First-principles data

- V_O–H complex near the a-HfO2/a-InGaZn4O7 interface, at a depth of 1.8 Å in amorphous HfO2 from interface 1: HISS (remark: one site in one model; one charge is only metastable; the passivant doesn't stay bonded at the defect; includes a wider rearrangement of the stack; the same calculation in HSE06 missed its lab check) defect level (+3/+2) above EV of a-InGaZn4O7 6.34 eV, defect level (+3/+1) above EV of a-InGaZn4O7 4.04 eV
- Sn on Zn's site with added H near the interface of amorphous Al2O3 on amorphous InGaZn4O7, 2.3 Å into the amorphous InGaZn4O7 from interface 1: TASK (remark: one site in one model; a metastable level in HSE06; the glass itself may hold the carrier; the same calculation in HSE06 missed its lab check) defect level (+2/+1) above EV of a-InGaZn4O7 1.43 eV